{"compound": "gaseous n-C3F7", "system": "name: heptafluoropropyl radical", "method": "PBE0-D3(BJ)//ωB97X-D3(BJ)", "remark": "this method's mean absolute error is over its lab check's limit", "adiabatic electron affinity (AEA) [eV]": 1.72}
{"compound": "gaseous Si(CH2Ph)Cl3", "system": "name: (benzyl)trichlorosilane", "method": "r2SCAN-D4//ωB97X-D3(BJ)", "remark": "this method's mean absolute error is over its lab check's limit", "adiabatic electron affinity (AEA) [eV]": 0.61}
{"compound": "gaseous CH2CFCF2", "method": "ωB97M-V//ωB97X-D3(BJ)", "remark": "not checked against measurements", "adiabatic electron affinity (AEA) [eV]": 1.18}
{"compound": "gaseous HfI", "system": "name: hafnium monoiodide", "method": "CCSD(T)//ωB97X-D3(BJ)", "remark": "not checked against measurements", "adiabatic electron affinity (AEA) [eV]": 0.82}
{"compound": "gaseous TiF2(NMe2)", "system": "name: (dimethylamido)difluorotitanium", "method": "r2SCAN-D4//ωB97X-D3(BJ)", "remark": "not checked against measurements; a ground state's spin is unsure", "adiabatic electron affinity (AEA) [eV]": 0.36, "vertical photodetachment energy of the anion [eV]": 1.11}
{"compound": "gaseous SnCl3(PH3)", "system": "name: trichloro(phosphine)tin", "method": "ωB97M-V//ωB97X-D3(BJ)", "remark": "not checked against measurements", "adiabatic electron affinity (anion is a weakly bound complex of fragments) [eV]": 4.13}
{"compound": "gaseous Al(OAc)3", "system": "name: tris(acetato)aluminium", "method": "B2GP-PLYP-D3(BJ)//ωB97X-D3(BJ)", "remark": "not checked against measurements; the ion is at best metastable", "AEA (anion rearranges) [eV]": -0.47, "vertical detachment energy (VDE) of the structurally rearranged anion [eV]": 2.16}
{"compound": "gaseous ZnEt2(OMe2)", "system": "name: (dimethyl ether)diethylzinc", "method": "r2SCAN-D4//ωB97X-D3(BJ)", "remark": "not checked against measurements; more diffuse functions might bind the anion more; the ion is at best metastable; a dipole-bound anion wouldn't show in this basis", "adiabatic electron affinity (anion is a weakly bound complex of fragments) [eV]": -0.41}
{"compound": "gaseous ZrCp2Cl", "system": "name: chlorobis(cyclopentadienyl)zirconium", "method": "B2GP-PLYP-D3(BJ)//ωB97X-D3(BJ)", "remark": "not checked against measurements; a ground state's spin is unsure", "adiabatic electron affinity (AEA) [eV]": 0.55, "vertical photodetachment energy of the anion [eV]": 0.65}
{"compound": "gaseous SbH2(NHMe)", "system": "name: dihydrido(methylamido)antimony", "method": "ωB97M-V//ωB97X-D3(BJ)", "remark": "not checked against measurements; the ion is at best metastable", "adiabatic electron affinity (AEA) [eV]": -0.35, "vertical photodetachment energy of the anion [eV]": 0.74}
{"compound": "gaseous CoCl(OH2)", "system": "name: aquachlorocobalt", "method": "ωB97M-V//ωB97X-D3(BJ)", "remark": "not checked against measurements; a ground state's spin is unsure", "adiabatic electron affinity (anion is a weakly bound complex of fragments) [eV]": 0.66}
{"compound": "gaseous Se(NHMe)", "system": "name: (methylamido)selenium", "method": "ωB97M-V//ωB97X-D3(BJ)", "remark": "not checked against measurements", "adiabatic electron affinity (AEA) [eV]": 1.33}